Simulation summary

## Mn3Fe2O2F8 [P21/c]
r2SCAN+U results
maximum on-site magnetic moment: 4.23 Bohr magnetons
net magnetization: 0.00 T
ferromagnetic stabilization energy relative to the lowest competing magnetic order: -127 meV per magnetic atom

## Rh5In6 [P4/mmm]
GGA-PBE results
calculated bandgap energy: 0.00 eV